DFT results

HSE gives a (001) slab of tetragonal RhGa4 (P-42_1c, #114) (6.5 Å film) a work function of 4.5 eV.
HSE gives a (10-10) slab of trigonal Hf2NbC3 (P-3m1, #164) (11.1 Å film) a work function of 3.8 eV.
HSE predicts that a (010) slab of orthorhombic AgCu5 (Cmmm, #65) (21.9 Å film) has a work function of 4.2 eV.
r2SCAN+D3(BJ)-ATM+SOC predicts that a (100) slab of tetragonal HfZrAg (I4mm, #107) (6.4 Å film) has a work function of 3.4 eV.